Computed values

PBEsol predicts that Hf2NbCN2 in I4mm has a frequency of the lowest Γ-point optical mode (negative values denote imaginary frequencies) of 129.2 cm^-1.